1. hydroxylated α-Al2O3(1-102) substrate with 4.1 × 10¹⁴ terminal and 4.1 × 10¹⁴ bridging OH groups per cm², O atom (bonded to H and C, and to Al of the surface; donating an H bond to O) of intact adsorbed acetic acid, coverage 0.82 per nm²: HSE06 ΔSCF on r²SCAN+rVV10 geometries (remark: not checked against measurements; a bond of the surface opens) binding-energy shift ΔEb of the O 1s photoemission peak, taking O attached to both H and C in gas-phase AcOH as zero -2.44 eV
2. α-quartz GeO2 (P3121), Al on Ge's site next to Y on Ge's site, charge 0, atom: O with 1 O at 1.50 Å, 1 Al at 1.87 Å and 1 Y at 2.26 Å, bonded to the defect's own O: r²SCAN ΔSCF (remark: such values missed their lab check) O 1s binding energy shift with respect to the pristine bulk 1.15 eV, initial-state component of the oxygen 1s XPS chemical shift, referenced to the defect-free host 1.15 eV, core-hole screening component of the oxygen 1s XPS chemical shift vs. the defect-free crystal 0.00 eV
3. hydroxylated monoclinic HfO2(001), with 7.6 bridging OH per nm², O atom (bonded to C; accepting an H bond from O) of intact adsorbed CO2, coverage 0.95 per nm²: PBEsol ΔSCF on r²SCAN+rVV10 geometries (remark: not checked against measurements; a bond of the surface opens) O 1s binding energy minus that of O bonded to C in gaseous CO2 -5.10 eV
4. non-crystalline Ga-Zn oxide of metal composition Ga:Zn = 1:1, O atom (neighbours Ga at 1.85 Å (which has 4 O), Ga at 1.91 Å (4 O), Zn at 2.11 Å (4 O); 1.55 Å from the defect) at an O vacancy (charge +2; the missing O was bonded to 2 Ga and 2 Zn; nearest metals Ga at 1.8 Å, Ga at 2.0 Å, Zn at 2.1 Å, Zn at 2.6 Å and Zn at 3.4 Å): r²SCAN ΔSCF (remark: not checked against measurements; a learned potential made the glass; without the cell's charged background, about 0.2 eV higher per unit of positive charge) O 1s core-level shift (CLS) from the mean O binding energy in the pristine film 0.55 eV
5. clean hexagonal La2O3(0001), surface O atom (bonded to 3 La, and to C of the adsorbate; 0.4 Å above the adsorbate-free surface's top heavy atom) beside intact adsorbed hexafluoroacetylacetone (enol), coverage 0.83 per nm²: r²SCAN ΔSCF on r²SCAN+rVV10 geometries (remark: its lab check passed, but had no case like this; the substrate's O line converged slowly; a little less sure, as it converged slowly) O 1s BE shift from the substrate signal 2.56 eV, final-state component of the O 1s CLS (referenced to the substrate line) 0.93 eV
6. a-SiO2/a-InGaZnO4 stack, O atom (bonded to 1 Ga at 1.84 Å, 1 Zn at 2.16 Å and 2 In at 2.22 to 2.44 Å; 2.8 Å from the defect's centre; 3.8 Å into the amorphous InGaZnO4 from the interface) at interstitial O (charge -2; 3.6 Å into the amorphous InGaZnO4 from the interface) in a stack: PBEsol ΔSCF on HSE06 geometries (remark: atoms' shifts narrowly missed their lab check; one small model of the interface; includes a wider rearrangement of the stack) O 1s chemical shift from the average binding energy in the bulk-like region of the amorphous InGaZnO4 in the absence of the defect -0.43 eV, O 1s ΔBE (initial-state part, ref. mean BE inside a-InGaZnO4 without the defect) -0.39 eV, final-state term in ΔEB(O 1s), taking the interior mean of the defect-free amorphous InGaZnO4 as zero -0.04 eV
7. amorphous mixed oxide of indium, gallium and zinc in the atomic proportions 2:1:3, O atom (neighbours Ga at 1.84 Å (which has 4 O), In at 2.13 Å (5 O), In at 2.15 Å (5 O); 2.36 Å from the defect) at an O vacancy (charge 0; the missing O was bonded to 1 In, 1 Ga and 2 Zn; nearest metals Zn at 1.6 Å, Zn at 1.6 Å, In at 2.0 Å, Ga at 2.3 Å and Zn at 3.3 Å): r²SCAN ΔSCF (remark: not checked against measurements; a learned potential made the glass) O 1s core-level shift (CLS) from the mean O binding energy in the pristine film 0.17 eV
8. film of SiO2 on (001) Si0.5Ge0.5 fully strained to Si, O atom (bonded to 2 Si at 1.65 Å with an angle of 127°; 2.5 Å from the defect's centre; 1.4 Å into the Si0.5Ge0.5 from the interface) at interstitial H (charge 0; spin moment 1 μB; 0.6 Å into the amorphous SiO2 from the interface) in a stack: PBEsol ΔSCF on HSE06 geometries (remark: atoms' shifts narrowly missed their lab check; one small model of the interface; the alloy is an ordered stand-in; the mean of any spin-split line; includes a wider rearrangement of the stack) O 1s core-level shift relative to the same atom in the defect-free structure 0.27 eV
9. α-cristobalite SiO2(101) surface with 4.9 single silanol groups per nm², O atom (in C4H10AlO3; bonded to O and Al; accepting an H bond from O) of the adsorbed product of the step O-AlEt2* + O3 → O-AlEt(OOOEt)* (earlier: AlEt3 monomer binds at O-H and loses Et as C2H6), coverage 0.61 per nm²: HSE06 ΔSCF on r²SCAN+rVV10 geometries (remark: not checked against measurements; the product may have lower forms) O 1s binding energy shift relative to O bonded to O in gas-phase O3 -4.04 eV
10. non-crystalline In-Ga oxide of metal composition In:Ga = 2:1, random atom, defect-free: LAK ΔSCF on r²SCAN geometries (remark: not checked against measurements; a learned potential made the glass) average O 1s binding energy shift of 64 sites with respect to the O average in the defect-free film 0.03 eV, O 1s chemical shift with respect to the average O 1s binding energy in the defect-free film, lowest of 64 sites -0.72 eV, highest O 1s core-level shift among 64 sites, relative to the mean O 1s binding energy of the defect-free film 1.06 eV, O 1s binding energy shift scatter (1σ, 64 sites) 0.42 eV, mean O 1s binding-energy shift of the 10 sites coordinated by 2 In and 1 Ga, referenced to the mean for O in the defect-free film -0.18 eV, mean O 1s binding-energy shift of the 10 sites coordinated by 2 In and 2 Ga, referenced to the mean for O in the defect-free film 0.50 eV
11. SiO2-on-silicon system with (001) substrate orientation, O atom (bonded to 2 Si at 1.59 to 1.65 Å with an angle of 168°; 3.1 Å from the defect's centre; 1.0 Å into the Si from the interface) at a Si dangling bond (backed by three Si, a model of the Pb1 centre) with added O (charge +1; 0.8 Å into the Si from the interface) in a stack: r²SCAN ΔSCF on HSE06 geometries (remark: atoms' shifts narrowly missed their lab check; one small model of the interface; the defect has rebonded away from its first site; a final state kept from drawing electrons into an empty level) O 1s core-level shift relative to the same atom in the defect-free structure 0.61 eV
12. non-crystalline In-Ga oxide of metal composition In:Ga = 1:5, O atom (neighbours Ga at 1.84 Å (which has 4 O), Ga at 1.86 Å (5 O), Ga at 1.93 Å (4 O); 2.46 Å from the defect) at an O vacancy with two H 3.9 and 4.1 Å away (charge 0; as two H on metals; the missing O was bonded to 3 Ga; the metals nearest to the vacant site are Ga at 2.1 Å, Ga at 2.1 Å, Ga at 2.8 Å, Ga at 2.9 Å and Ga at 2.9 Å): LAK ΔSCF on r²SCAN geometries (remark: not checked against measurements; a learned potential made the glass; includes a lasting rearrangement of the glass) O 1s core-level shift (CLS) from the mean O binding energy in the pristine film -0.30 eV